DFT results

Compound & Symmetry & Case & Method & Remark & Highest Γ-point phonon frequency [cm-1] \\
\hline
L12 Pd$_{3}$Ti & - & - & SevenNet-l3i5 (machine-learned potential) & without LO-TO splitting & 213 \\
cubic Pt$_{6}$Hf$_{2}$B & Fm$\bar{3}$m, no. 225 & - & SevenNet-l3i5 (machine-learned potential) & without LO-TO splitting & 308 \\
β′-CdAg & - & (001) in-plane biaxial strain of +0.75% & PBEsol & without LO-TO splitting & 138 \\
NbCo4Pt & F-43m & - & r²SCAN & doubtful; without LO-TO splitting & 346 \\
orthorhombic ZnSiO$_{3}$ & Cmcm, no. 63 & - & SevenNet-l3i5 (machine-learned potential) & without LO-TO splitting & 724 \\
monoclinic C$_{20}$H$_{18}$ & C2, no. 5 & at 4.5 GPa & rVV10 & without LO-TO splitting & 3151 \\
Pb3Nb2O8 & R-3m & - & MACE-MPA-0 (machine-learned potential) & without LO-TO splitting & 816 \\
monoclinic CrMo$_{5}$N$_{6}$ & C2/m, no. 12 & - & PET-OMat-S (machine-learned potential) & without LO-TO splitting & 605 \\
Mg2Fe3In & R-3m & - & PBEsol & without LO-TO splitting & 295 \\
C24H10F24N10Rh2 & P-1 & - & SevenNet-l3i5+D3(BJ) (machine-learned potential) & without LO-TO splitting & 3110 \\
cubic Ir$_{6}$NbHf & Fm$\bar{3}$m, no. 225 & - & SevenNet-0 (machine-learned potential) & without LO-TO splitting & 140 \\
cubic Pt$_{6}$Ti$_{2}$B & Fm$\bar{3}$m, no. 225 & - & MACE-MPA-0 (machine-learned potential) & without LO-TO splitting & 618 \\
Ti2N2BrI & Pmm2 & - & r²SCAN+D3(BJ) & without LO-TO splitting & 646 \\
Mg2Gd3In & Cmmm & - & MACE-MPA-0 (machine-learned potential) & without LO-TO splitting & 204 \\
Hf4Co3Au & Pm & - & SevenNet-l3i5 (machine-learned potential) & without LO-TO splitting & 177 \\
rhombohedral Zn$_{3}$CdS$_{3}$Se & R3m, no. 160 & - & SevenNet-0 (machine-learned potential) & without LO-TO splitting & 274 \\